DFT results

r2SCAN+U gives Li3BiMnO6 [C2] a distance to the next valence band of its spin of 0.01 eV.

r²SCAN gives CuMg2TeO6 [P1] a distance to the next valence band of its spin of 0.37 eV.